Computed values

- monoclinic AlInSc5N7 [#8], -2.4% (001) biaxial strain: DFT (r2SCAN) mean atomic volume 11 Å³ per atom
- tetragonal NbZrBa2O6 [#123], uniaxial strain ∥ [001]: -3%: revPBE mean atomic volume 15 Å³ per atom
- TiHfS2Se2, ultrathin sheet: optB86b-vdW conduction band minimum below the vacuum level 5.6 eV
- Mg3NH3 [Pm-3m]: DFT (PBE) mean atomic volume 11 Å³ per atom
- orthorhombic ZnMgGe4O10 [#38]: HSE03 calculated lowest direct bandgap 3.369 eV
- trigonal GaInPAs [#156], under 4 GPa pressure: HSE06+D3(BJ) calculated lowest direct bandgap 0.910 eV
- rhombohedral B4NP3 [#160]: DFT (PBE) (remark: doubtful) effective mass of electrons 0.33 m₀
- orthorhombic Cs2Te [#62]: DFT (PBEsol) mean atomic volume 50 Å³ per atom
- rhombohedral Al2Ni4NbTi [#166]: PET-OMat-S (machine-learned potential) wavenumber of the lowest-lying optical phonon at the Brillouin zone centre (negative if imaginary) 81.83 1/cm
- orthorhombic NiSb2 [#58], -0.8% (010) biaxial strain: DFT (r2SCAN) calculated VBM–CBM gap 0.0 eV
- rhombohedral RuZrN2 [#166]: DFT (r2SCAN) wavenumber of the lowest-lying optical phonon at the Brillouin zone centre (negative if imaginary) 90.33 1/cm
- LuTaO4 [P2/c], +1.5% uniaxial strain along [100]: MACE-MPA-0 (machine-learned potential) strain-induced change in total energy 1.484 meV/atom, axial stress under uniaxial loading (tensile positive) 2.579 GPa
- Bi2RuFeO6 [R3]: DFT (PBEsol) N(E) within ~0.2 eV of E_F 0.657 states/eV per atom, spin polarization P close to the Fermi level 40.80 %, highest spin magnetic moment among all atomic sites 3.470 Bohr magnetons
- orthorhombic GaYTe2H2 [#25]: DFT (PBEsol) calculated VBM–CBM gap 0.0 eV
- orthorhombic SiSe2, +1.5% (001) biaxial strain: PBEsol+D3 (remark: doubtful: it relaxed to a cell whose proportions differ from the given one's by over 8%) effective mass of electrons 0.51 m₀
- orthorhombic Si5C3Ge2 [#44]: DFT (LDA) formation energy per atom 0.1 eV per atom